DFT results

Formula	Space group	System	Functional	Strain energy per atom [meV per atom]	⟨σ∥⟩ (tension positive) [GPa]
Ta	Im-3m, #229	(001)-plane biaxial strain: +0.5%	CHGNet 0.3.0 (machine-learned potential)	0.322	0.569